According to DFT-r2SCAN, a Ga atom (bonded to 4 O; 3.73 Å from the defect) at interstitial H (charge -1; as H on metal; nearest metals Ga at 1.6 Å, Ga at 2.0 Å, Ga at 2.9 Å, Ga at 3.0 Å and In at 3.1 Å) in amorphous In-Ga mixed oxide with a molar In-to-Ga ratio of 1:2 (remark: such values missed their lab check; a learned potential made the glass; usually not the lowest form at this charge) has a ⁷¹Ga QCC (C_Q) of -17.4 MHz and a η (EFG) of 0.72.